DFT results

ordered Na0.5Li0.5Ta0.5Nb0.5O3 (R3, rhombohedral), -3% isotropic strain within the (11-20) plane
functional: DFT (PBE)
lattice constant c: 13.53 Å
density: 5.895 g/cm³
mean distance to the nearest neighbour: 1.961 Å
shortest distance from Li to its first shell of neighbours: 2.124 Å
longest distance from Li to its first shell of neighbours: 2.353 Å
strain normal to the (11-20) plane: 1.879 %

TiMo3Te8 (P-6m2, hexagonal)
functional: rVV10
density of states within about 0.4 eV of the Fermi level: 0.292 states/eV per atom
shear modulus (Hill average): 20.89 GPa
Young's modulus (Hill average): 52.85 GPa
elastic constant C11: 94.03 GPa
elastic constant C12: 32.79 GPa
elastic constant C13: 16.82 GPa

Cr3Te (Fm-3m)
functional: r2SCAN meta-GGA
remark: doubtful: it includes the strain energy of another functional's geometry
energy of formation: 0.68 eV per atom

ordered Ta0.8Nb0.2C (I4/mmm, tetragonal), pressure: 4 GPa
functional: DFT (PBE)
volume: 11.1 Å³ per atom